Simulation summary

PET-OMat-S (machine-learned potential) gives a neutral In-on-Sb antisite (In(Sb)) in InAu₂Sb (space group P6̄m2) (32-site supercell, all Δμ = 0 relative to the elemental phases) a defect formation enthalpy ΔHf of -0.3 eV.